First-principles data

rMS-RPBEl predicts that RuCoCuAl [P4mm] (+6.75% [001]/[110] shear strain) has a density of states within about 0.2 eV of the Fermi energy of 0.901 states/eV per atom, an average Fermi velocity of 2.854 10⁵ m/s, a spin polarization near EF of -45.48 % and a highest spin magnetic moment among all atomic sites of 1.234 μB.
PET-OMat-S (machine-learned potential) predicts that Cu2Ag [I4/mmm] has an atomic volume of 14 Å^3/atom.
MS-B86bl gives TiCrAs2 [Pmc21] a total magnetic moment per atom of 0.6 μ_B/atom.
HSE gives Au7Ag2 [P-31m] an atomic volume of 18 Å^3/atom.